First-principles data

Task: estimate the PBEsol result for triclinic Ge1 O8 Si2 Sn1 (P1, no. 1) (-1.2% biaxial strain in the (001) plane).
Answer: energy relative to the unstrained cell 0.766 meV/atom and mean in-plane stress, positive in tension -0.345 GPa

Q: What does PW91 give for monoclinic Co2 Ge1 Si1 (P21, no. 4) (+5.4% shear strain between [010] and [100])?
A: The energy relative to the unstrained cell is 10.58 meV/atom and the shear stress is 5.336 GPa.

Q: What does PET-OMat-S (machine-learned potential) give for Ag5NiSn2 (Pm) (+3.6% biaxial strain in the (100) plane)?
A: The energy relative to the unstrained cell is 13.59 meV/atom and the mean in-plane stress, positive in tension is 3.196 GPa.

Task: estimate the GFN1-xTB (tight binding) result for cubic Ge4 Si1 Sn3 (P-43m, no. 215) (+1.2% biaxial strain in the (001) plane).
Answer: energy relative to the unstrained cell 1.908 meV/atom and mean in-plane stress, positive in tension 0.924 GPa

Q: What does PET-MAD-S 1.6 (machine-learned potential) give for InGa2AlAs4 (R3m) (-1% uniaxial strain along [0001])?
A: The energy relative to the unstrained cell is 0.864 meV/atom and the uniaxial stress, positive in tension is -1.163 GPa.

Q: What does LDA give for 1T-HfS2 (P-3m1) (-0.5% biaxial strain in the (0001) plane)?
A: The energy relative to the unstrained cell is 0.734 meV/atom and the mean in-plane stress, positive in tension is -0.910 GPa.

Task: estimate the MACE-MPA-0 (machine-learned potential) result for kappa-phase Hf9W4S (+1% biaxial strain in the (0001) plane).
Answer: energy relative to the unstrained cell 2.294 meV/atom and mean in-plane stress, positive in tension 1.867 GPa

Task: estimate the rSCAN result for half-Heusler HfNiSi (-2.25% biaxial strain in the (001) plane).
Answer: energy relative to the unstrained cell 17.88 meV/atom and mean in-plane stress, positive in tension -8.117 GPa

Q: What does PBE give for TaWC2 (P4/mmm) (-1.2% biaxial strain in the (001) plane) (remark: doubtful)?
A: The energy relative to the unstrained cell is 8.899 meV/atom.

Q: What does SevenNet-l3i5 (machine-learned potential) give for tetragonal Fe1 Ge4 Mn1 (I422, no. 97) (-1% biaxial strain in the (100) plane)?
A: The energy relative to the unstrained cell is 1.543 meV/atom and the mean in-plane stress, positive in tension is -1.719 GPa.

Task: estimate the MACE-MPA-0 (machine-learned potential) result for rhombohedral C5 Nb1 Ta2 Ti2 (R3m, no. 160) (-2% uniaxial strain along [0001]).
Answer: energy relative to the unstrained cell 6.300 meV/atom and uniaxial stress, positive in tension -9.303 GPa

Q: What does MACE-MPA-0 (machine-learned potential) give for tetragonal Pb5 S1 Te4 (I4/mmm, no. 139) (+2% biaxial strain in the (001) plane, other dimensions held)?
A: The energy relative to the unstrained cell is 8.048 meV/atom and the mean in-plane stress, positive in tension is 1.799 GPa.

Task: estimate the PET-OMat-S (machine-learned potential) result for tetragonal Ga2 Nb1 Ni9 (P4/mmm, no. 123) (+2% biaxial strain in the (001) plane).
Answer: energy relative to the unstrained cell 6.489 meV/atom and mean in-plane stress, positive in tension 4.197 GPa

Q: What does PBEsol give for Sr2ZrTiO6 (Fm-3m) (-1% biaxial strain in the (111) plane)?
A: The energy relative to the unstrained cell is 2.744 meV/atom and the mean in-plane stress, positive in tension is -3.189 GPa.

Task: estimate the LDA result for zinc-blende InP (-1.2% biaxial strain in the (110) plane).
Answer: energy relative to the unstrained cell 3.046 meV/atom and mean in-plane stress, positive in tension -1.653 GPa

Task: estimate the r2SCAN+rVV10 result for monoclinic Mo2 Se8 Ta1 W1 (Cm, no. 8) (+2.25% uniaxial strain along [010], other dimensions held).
Answer: energy relative to the unstrained cell 5.550 meV/atom and uniaxial stress, positive in tension 3.778 GPa